First-principles data

triclinic Cr3NiP4 (P-1) | PET-OMat-S (machine-learned potential) (remark: not the ground state) | polycrystalline transverse sound velocity: 4.199 km s⁻¹ | Debye characteristic temperature from elastic data: 598.5 K
orthorhombic Zn2Cd2S2SeTe (Ama2) | Stillinger-Weber (force field) | polycrystalline transverse sound velocity: 2.534 km s⁻¹ | Debye characteristic temperature from elastic data: 287.4 K